GGA-PBEsol gives the Al₂NiRu (110) surface (space group P4/mmm) (4.2 Å slab) (remark: doubtful) a DOS within ~0.2 eV of EF of 0.730 states/eV per atom.
GGA-PBEsol predicts that L21 AlRu₂Nb has a DOS within ~0.2 eV of EF of 0.075 states/eV per atom.